YMn₂GaC (Cmcm) by DFT-r2SCAN => EFG tensor eigenvalue V_zz for Ga -4.68 ×10²¹ V/m², Ga quadrupolar asymmetry parameter η_Q 0.70, Ga quadrupolar coupling magnitude 19.3 MHz, highest Ga NQR frequency 10.4 MHz, EFG tensor eigenvalue V_zz for C -2.86 ×10²¹ V/m², C quadrupolar asymmetry parameter η_Q 0.49